First-principles data

| compound | symmetry | functional | figure of merit zT at 900 K and optimal hole doping, with κl scaled from its 300 K value |
|---|---|---|---|
| AlCd₂CuTe₄ | I4̄2m, tetragonal | derived from AMSET without the carriers' screening of phonons (r2SCAN's bands fitted to HSE06's, with spin-orbit coupling), and from the phonons' Boltzmann equation (r2SCAN+rVV10) | 0.877 |